A N-site vacancy adjacent to Mg at the B position in BN in F-43m, no. 216 (q = -1, S = 1/2, approximate Cs symmetry) was studied in r²SCAN on HSE06 geometries, where its sum of B atomic spin populations equals 0.79 electrons, its sum of Mg atomic spin populations equals 0.08 electrons and its sum of N atomic spin populations equals 0.13 electrons.